Computed values

H-covered 4H-SiC(0001) with bilayer steps, apart from the reacting sites, reaction H2O(g) → OH* + H* (dissociative adsorption; OH goes to the Si atom and H to the C atom) at an atom of a step's edge and the lower terrace's nearest (bare C and bare Si), 2.62 nm² supercell | r²SCAN+rVV10 | ZPE correction to the reaction energy, separated reactants → product 0.13 eV
amorphous SiOCN with 11% H (modelled as Si40O40N18C10H14), reaction Si-N + HCl → Si-Cl + H-N of one molecule with one Si-N bond, at one 1.69 Å bond picked for a low transition state, with the attacked Si bonded to 2 O and 2 N, and the leaving N to 1 H and 2 Si at angles of 117° and 135° to the bond | r²SCAN+rVV10 (remark: the glass is a bond-switching model; the attacked bond doesn't fully break) | zero-point energy correction to the reaction energy (relative to the free gas and the empty glass) 0.19 eV
stepped silicon (001)-(2×1) surface, rebonded SB edge structure, all other surface sites capped by H, reaction C2H4(g) → C2H4* (addition to dangling bonds; one C atom bonds to each site) at two neighbouring rebonded atoms at a step's foot (bare Si and bare Si), 4.73 nm² supercell | r²SCAN+rVV10 | ZPE correction to the reaction energy, separated reactants → product 0.11 eV
amorphous InGaZnO4 with 6.9 OH per nm², etch step *In + *OH + HF(g) + NH3(g) → *In-F + H2O(g) + NH3(g) (HF turning OH into H2O, with NH3 as the proton's relay, with its F going to In), 1.16 nm² cell | r²SCAN+rVV10 (remark: one patch of a glass that a learned potential made; other bonds change too; the surface is metastable, as it has a lower form) | zero-point contribution to the reaction energy with reactants and products both at infinite separation 0.00 eV
clean monoclinic ZrO2(-111) surface, etch step HBr(g) → Br (on 1 Zr) + H (on 1 O) (HBr splitting its H-Br bond, starting over Zr and O), 1.33 nm² supercell | r²SCAN+rVV10 | ZPE correction to the reaction energy (separated reactants → product) 0.15 eV
Ge(111) terminated with one Cl per outermost Ge atom, etch step (*Ge)3GeCl + H(g) → (*Ge)2GeHCl + *Ge• (H• breaking the Ge-Ge back bond), 1.25 nm² supercell | r²SCAN+rVV10 (remark: its electronic state is in doubt) | ZPE correction to the reaction energy (separated reactants → product) 0.20 eV
TiO2 termination of the clean tetragonal SrTiO3(001) surface, etch step HBr(g) → Br (on 1 Ti) + H (on 1 O) (HBr splitting its H-Br bond, starting over Ti and O), 1.21 nm² supercell | r²SCAN+rVV10 | ZPE correction to the reaction energy (separated reactants → product) 0.17 eV
clean Si0.75Ge0.25(001)-(2×1) with ain-plane = a_Si (ε = −1.0%), reaction GeH4(g) → GeH3* + H* (dissociative adsorption; GeH3 goes to the Ge atom and H to the Si atom) at the two atoms of one dimer (bare Si and bare Ge), 2.36 nm² supercell | r²SCAN+rVV10 (remark: one random arrangement of the alloy; other bonds change too; the product isn't quite the equation's) | ZPE correction to the reaction energy, separated reactants → product 0.05 eV